Simulation summary

crystal	case	method	remark	result
a free-standing (011) film of 8 cation layers cut from monoclinic (P21/c) HfO2	with 4 H2O taken up on each face per 37 Å² cell	r2SCAN+rVV10	not checked against measurements	layer-averaged bond length for cation layer 1 (layer 1 outermost, both faces averaged) 2.126 angstrom; layer-averaged bond length for cation layer 2 (layer 1 outermost, both faces averaged) 2.121 angstrom; layer-averaged bond length for cation layer 3 (layer 1 outermost, both faces averaged) 2.125 angstrom; layer-averaged bond length for cation layer 4 (layer 1 outermost, both faces averaged) 2.122 angstrom
unsupported (-101) nanosheet comprising 8 cationic layers of m-Hf0.5Zr0.5O2 (P21/c)	Hf/Zr/Hf/Zr plane sequence, 1 O replaced per side per 35 Å² cell, with 2 Cl for every O removed	r2SCAN+rVV10	not checked against measurements	layer-averaged bond length for cation layer 1 (layer 1 outermost, both faces averaged) 2.186 angstrom; layer-averaged bond length for cation layer 2 (layer 1 outermost, both faces averaged) 2.134 angstrom; layer-averaged bond length for cation layer 3 (layer 1 outermost, both faces averaged) 2.135 angstrom; layer-averaged bond length for cation layer 4 (layer 1 outermost, both faces averaged) 2.134 angstrom
freestanding (010)-oriented ZrO2 thin film 6 cation layers thick, cut from the ferroelectric orthorhombic Pca2_1 phase	P ∥ c, 1 × (O → NH) per face, 27 Å² cell	r2SCAN+rVV10	not checked against measurements	layer-averaged bond length for cation layer 1 (layer 1 outermost, both faces averaged) 2.110 angstrom; layer-averaged bond length for cation layer 2 (layer 1 outermost, both faces averaged) 2.123 angstrom; layer-averaged bond length for cation layer 3 (layer 1 outermost, both faces averaged) 2.147 angstrom